DFT results

[r2SCAN meta-GGA] added carbon atom in amorphous TiSi, mean over cells (remark: not checked against measurements; a learned potential made the glass): zero-point correction to the activation energy of diffusion = -0.03 eV
[r2SCAN-D4//ωB97X-D3(BJ)] the gas-phase ion-pair formation e⁻ + BMe2(AsH3) → BMe2⁻ + AsH3⁺ + e⁻ (remark: not checked against measurements; the neutral has a lower form): thermodynamic energy threshold E_thr at 0 K = 10.42 eV
[HSE06 on r2SCAN geometries] melt-quenched amorphous InGaZnO4 (quench rate 3 K/ps), Zn atom (with a share of the trapped electrons; neighbours O at 1.97, 2.04 and 2.16 Å; nearest metal Ga at 2.49 Å; 1.88 Å from the defect) at an O vacancy (charge 0; the missing O was bonded to 1 In, 1 Ga and 2 Zn; nearest metals Ga at 1.6 Å, Zn at 1.9 Å, Zn at 2.5 Å, In at 2.5 Å and Ga at 3.5 Å) (remark: such values missed their lab check; a learned potential made the glass): zinc-67 quadrupolar coupling C_Q = -16.0 MHz, electric-field-gradient (EFG) asymmetry η = 0.85
[r2SCAN on HSE06 geometries] ZrHfO4 (Pc, No. 7), silicon-on-hafnium substitution (Si(Hf)), polar orthorhombic phase, Hf and Zr in alternate (001) planes, charge -1, spin 1/2, about C1 symmetry, nucleus: Si with 3 O at 1.67 to 1.70 Å, part of the defect and with the most spin (remark: the isotropic part lacks core polarization): ²⁹Si isotropic hf coupling (Axx + Ayy + Azz)/3 = -1685 MHz, anisotropic ²⁹Si hyperfine constant b (A∥ = a + 2b) = -58.0 MHz
[optB88-vdW//rev-vdW-DF2] reaction of adsorbed SiI with adsorbed H to give adsorbed HI and adsorbed Si on the Si-terminated (10-12) surface of TaSi2 (remark: not checked against measurements): ΔE_rxn (species adsorbed separately) = 1.25 eV
[RPBE] theta-TaN (P-6m2), Li on Ta's site (remark: not checked against measurements): relaxation volume ΔV_rel = -2.2 Å³, local moment of the impurity atom = 0.0 μ_B, ΔM_tot (defective minus pristine cell) = 0.0 μ_B, biaxial strain coefficient of the formation energy, (001) plane, tensile strain positive = -39 meV/%, strain coefficient of the formation energy for uniaxial stress along [100], tension positive = -14 meV/%
[GGA-PBEsol] a single Ni adatom on monolayer WSe2 (remark: the same calculation in r2SCAN+rVV10 missed its lab check on barriers): Ea for hopping along the fast-diffusion direction = 1.040 eV
[LAK on r2SCAN geometries] 4H-SiC (P63mc) with P on 2.78% of the Si sites (1.3×10²¹ cm⁻³), periodic array of neutral dopants, site beside 4 C (quasi-cubic), at the undoped r2SCAN lattice, site symmetry 3m, no spin-orbit coupling (remark: not checked against measurements; another form is close in energy, and other methods may prefer it): height of the Fermi level above the conduction band bottom for rigid-band doping of the pure crystal to the same free-electron density = 0.370 eV, rigid-band DOS at EF of the host at the same n-type carrier concentration = 7.9e+21 per eV per cm³
[harmonic transition-state theory on rev-vdW-DF2] dissociation of adsorbed BH2 into adsorbed BH and H on Rh(111) (remark: this method missed its lab check on barriers): log₁₀ of the forward rate constant kf (s⁻¹) at 200 °C = 13.0, log₁₀ of the forward rate constant kf (s⁻¹) at 300 °C = 13.1, log₁₀ of the forward rate constant kf (s⁻¹) at 400 °C = 13.1, log10 of the reverse reaction rate per site in s⁻¹ at unit coverages and 300 °C = 11.3
[RPBE//rev-vdW-DF2] reaction Ru(Me-amd)2(CO)* → Ru(Me-amd)2* + CO* on Al-terminated RuAl(100), Me-amd: N,N'-dimethylacetamidinate: forward activation barrier from the adsorbed reactant = 1.80 eV
[HSE06 hybrid DFT] beta-Si3N4, complex of a boron-on-silicon substitution and a missing nitrogen atom (B(Si)–v(N)), charge +1, spin 1/2, on the N site with 3 Si at a mean 1.73 Å, about Cs symmetry, nucleus: Si with 3 N at 1.69 to 1.70 Å, with the most spin, mean of 2 alike (remark: this charge is never the stable one; the isotropic part lacks core polarization): ²⁹Si principal hyperfine coupling constant (smallest in magnitude) = -189 MHz, intermediate-magnitude principal value of the ²⁹Si hyperfine tensor = -190 MHz, ²⁹Si principal hyperfine coupling constant of largest magnitude = -263 MHz
[optB88-vdW//rev-vdW-DF2] CH3NH2* fragmentation step giving CH3* + NH2* on a CoSi2(110) slab with an Co/Si mixed termination (remark: the same calculation in rev-vdW-DF2 missed its lab check): forward activation barrier from the adsorbed reactant = 1.96 eV, energy of the activated complex relative to the reactant in the gas phase = 0.72 eV
[r2SCAN+rVV10] a free-standing (011) film of 8 cation layers cut from monoclinic (P21/c) HfO2, with 5 H2O taken up on each face per 37 Å² cell (remark: not checked against measurements; some molecules are loosely bound and turn easily; sensitive to the arrangement of H): abs(E_vac(top face) − E_vac(bottom face)) = 0.02 eV, IE shift vs. bare film (from bulk Ev, avg. of both faces) = -0.90 eV
[optB88-vdW//rev-vdW-DF2] the reaction AlH3* → AlH2* + H* on Ru(0001) (remark: this method puts whole depositions too far uphill): ΔE_rxn (species adsorbed separately) = 0.00 eV
[ωB97M-V//ωB97X-D3(BJ)] exit-channel complex of the gas-phase MoOCl3 + AlI3 → MoOCl2I + AlClI2 ligand exchange, doublet (remark: not checked against measurements): enthalpy relative to the separated reactants at 298 K = -132.3 kJ/mol
[ωB97M-V//r2SCAN+rVV10] SnH4 adsorbed on the α-cristobalite SiO2 (101) surface (4.9 single silanols nm⁻²), coverage 0.61 per nm², intact (remark: the same calculation in r2SCAN+rVV10 missed its lab check): ΔE_ads (negative means binding) = -0.30 eV
[r2SCAN+rVV10//rev-vdW-DF2] reaction Ti(CH3)(Cp)* → Ti(Cp)* + CH3* on Si-terminated C49-TiSi2(021) (axes a < c < b) (remark: the same calculation in rev-vdW-DF2 missed its lab check): forward activation barrier from the adsorbed reactant = 0.33 eV
[r2SCAN+rVV10//rev-vdW-DF2] dissociation of adsorbed Nb(N(CH3)2)5 into adsorbed Nb(N(CH3)2)4 and N(CH3)2 on Si-terminated NbSi2(10-12) (remark: the same calculation in rev-vdW-DF2 missed its lab check; an earlier saddle may be higher): forward activation barrier from the adsorbed reactant = 0.14 eV, energy of the activated complex relative to the reactant in the gas phase = -0.86 eV
[BEEF-vdW on rescaled rev-vdW-DF2 geometries] single Ge_Sc defect 2.6 Å beneath the Sc-terminated ScSi(010) surface, axes c < a < b (remark: the same calculation in rev-vdW-DF2 missed its lab check on pure metals; run without spin, though it may be magnetic): substitution energy E_sub (Ge on the Sc site, elemental solid reference states) = 2.96 eV
[optB88-vdW on rev-vdW-DF2 geometries] bare rutile SnO2(110), ordered monolayer of the phosphonic acid C18H39O3P (R-PO(OH)2 → RPO3H* + H*, R = octadecyl, H* on a surface anion), 3.11 molecules per nm², 2 per cell (remark: not checked against measurements; sensitive to the slab's thickness; a proton has passed between the heads, so the equation gives their average form): average reaction energy per adsorbate (uncoated surface and gas as reference, negative = favourable) = -5.42 eV
[transition-state theory on optB88-vdW//r2SCAN+rVV10] hydroxylated monoclinic ZrO2(-111), with 4.5 bridging OH per nm², tetrakis(dimethylamido)hafnium adsorbed on a full inhibitor layer of aniline (bound by aniline + OH* → C6H6N* + H2O; 2.3 per nm²), 1.33 nm² cell, gas at 10 Pa (remark: not checked against measurements; it binds more strongly between the inhibitors; rates may be too high at low temperature; with estimated vibrations): log10(θ) at adsorption-desorption equilibrium for the intact molecule, 250 °C, reactions ignored = -4.2
[ωB97X-D3(BJ)] gaseous CoHCl, name: chlorohydridocobalt: harmonic vibrational wavenumber (mode 1 of 4, in increasing order) = 308 1/cm, harmonic vibrational wavenumber (mode 2 of 4, in increasing order) = 314 1/cm, harmonic vibrational wavenumber (mode 3 of 4, in increasing order) = 416 1/cm, harmonic vibrational wavenumber (mode 4 of 4, in increasing order) = 1872 1/cm
[transition-state theory with Eckart tunneling on ωB97M-V//ωB97X-D3(BJ)] Ru(CH2CHCHCH2)(CO)2 + Si2H6 → Ru(CH2CHCHCH2)(SiH3)2(CO)2 (gas phase, oxidative addition) (remark: this method missed its lab check on rates; overstated, as the saddle lies below the reactants; may be far slower at low pressure): log10 of the reaction efficiency k/k_coll at 100 °C in the high-pressure limit = -3.1, log10 of the reaction efficiency k/k_coll at 200 °C in the high-pressure limit = -3.7, log10 of the reaction efficiency k/k_coll at 300 °C in the high-pressure limit = -4.1, log10 of the reaction efficiency k/k_coll at 400 °C in the high-pressure limit = -4.3
[r2SCAN-D4/SMD//B3LYP-D4 with no outer waters] the aqueous equilibrium [Ru(H2O)6]³⁺ + C5HF6O2⁻ ⇌ [Ru(C5HF6O2)(H2O)4]²⁺ + 2 H2O, ligand, in any protonation state: hexafluoroacetylacetonate (remark: the same calculation in ωB97M-V/SMD missed its lab check; the method's mean absolute error on like measurements is 8.8 log units): log stability constant (log₁₀ K) at 25 °C = 18.1
[ωB97M-V//ωB97X-D3(BJ)] gaseous MoCl3I, name: trichloroiodomolybdenum (remark: the singlet is spin-contaminated, so the true gap is probably about twice this): S–T gap E_singlet − E_triplet (without ZPVE) = 0.32 eV
[r2SCAN+rVV10] initially unpassivated TiN(100) with bromine adsorbed to an areal density of 16.8 atoms/nm², removal of one surface atom as TiBr4(g), 0.71 nm² cell (remark: not checked against measurements; a rebuilt layer, which a real surface needn't reach; an upper bound; the slab may be too thin): ΔE_rem (minimum over sites found, any ligands supplied by the surface) = 1.83 eV
[DFT-LDA] rock-salt MgO with 2 Be for Mg in 16 formula units, one quasi-random cell, (111) film at -1% biaxial strain, space group P1, pseudocubic axes a ≤ b ≤ c (remark: the same calculation in r2SCAN+rVV10 missed its lab check; r2SCAN+rVV10 missed a lab check of how strain shifts anatase's soft mode): wavenumber of the soft transverse optical phonon polarised along a = 477 1/cm, soft TO mode frequency for E ∥ b = 477 1/cm, soft TO mode frequency for E ∥ c = 395 1/cm, soft-mode fraction of the ionic dielectric constant along a = 0.12, b-axis soft-mode contribution normalized to the b-axis ionic dielectric constant = 0.11, relative contribution of the soft mode to the lattice dielectric constant along c = 0.35
[RPBE] a single Cu adatom at a close-packed step, with Ru in every second site of its edge, of Cu(100) (remark: the same calculation in r2SCAN+rVV10 missed its lab check on metal adatoms; the added element's arrangement is assumed): Ead at the lower side of the step edge (isolated-atom reference, negative = stable) = -2.922 eV
[PBE0-D3(BJ)//ωB97X-D3(BJ)] gas-phase reaction e + MoO2H → MoO2 + H⁺ + 2e (remark: not checked against measurements): thermodynamic energy threshold E_thr at 0 K = 16.56 eV
[harmonic transition-state theory on rev-vdW-DF2] *Hf(NH)Br2 → *HfNBr2 + *H on the Hf/N-terminated HfN(100) facet (remark: this method missed its lab check on barriers; the program warned about an electronic state; the barrier may be too low, as DFT didn't follow the whole path): log₁₀ of the forward rate constant kf (s⁻¹) at 200 °C = 2.9, log₁₀ of the forward rate constant kf (s⁻¹) at 300 °C = 4.6, log₁₀ of the forward rate constant kf (s⁻¹) at 400 °C = 5.8, log10 of the reverse reaction rate per site in s⁻¹ at unit coverages and 300 °C = 4.5
[PBEsol on r2SCAN+rVV10 geometries] ferroelectric o-phase (Pca21) Hf0.5Zr0.5O2 (111) layer between two grounded Ru (0001) contacts, 6 cation planes thick, ordered alloy, hcp Ru strained to fit the film, abrupt single-domain model, polarization counted from cubic fluorite, with 1/2 N added for each outermost cation at its top interface, at the bottom electrode (remark: the same calculation in r2SCAN+rVV10 missed its lab check; includes any change in the interface's bonding): Φn(P away from electrode) − Φn(P toward electrode) = -0.15 eV
[DD-r2SCAN] theta-Al2O3 (C2/m, No. 12), aluminum–oxygen divacancy (v(Al)–v(O)), in its lowest form at each charge (remark: the supercell may bias an open shell's anisotropy; not checked against measurements): dΔE_f/dε for (001) in-plane biaxial strain (positive in tension), q = +1, εF = 0 at the VBM = 70 meV/%, strain derivative of the defect formation energy under uniaxial tension along [100], charge state +1, Fermi level at the VBM = -2 meV/%